First-principles data

SrLaNi4 (F-43m); r²SCAN; unscreened Drude plasma energy: 3.12 eV; energy of the lowest-lying plasmon: 9.19 eV; −Re(ε)/Im(ε) at a wavelength of 633 nm: 0.09; αs (opaque sample): 41 %; luminous transmittance T_lum for a 10 nm thin film: 26 %; mean interband ε″ (800–2500 nm): 44
monoclinic La4IrIn2 (C2/m, monoclinic); r²SCAN; unscreened Drude plasma energy: 2.46 eV; minimum Drude plasma frequency over polarization directions: 2.16 eV; energy of the lowest-lying plasmon: 11.12 eV; −Re(ε)/Im(ε) at a wavelength of 633 nm: 0.09; αs (opaque sample): 44 %; luminous transmittance T_lum for a 10 nm thin film: 31 %
Y3Pt9GaB2 (P-3m1); r²SCAN; unscreened Drude plasma energy: 2.13 eV; minimum Drude plasma frequency over polarization directions: 1.99 eV; αs (opaque sample): 43 %; luminous transmittance T_lum for a 10 nm thin film: 20 %; hyperbolic bandwidth: 0.00 eV; mean interband ε″ (800–2500 nm): 36
rhombohedral LaAgAl4Ge2 (R-3m, rhombohedral); r²SCAN; unscreened Drude plasma energy: 3.57 eV; minimum Drude plasma frequency over polarization directions: 1.85 eV; energy of the lowest-lying plasmon: 14.23 eV; αs (opaque sample): 49 %; luminous transmittance T_lum for a 10 nm thin film: 18 %; hyperbolic bandwidth: 0.08 eV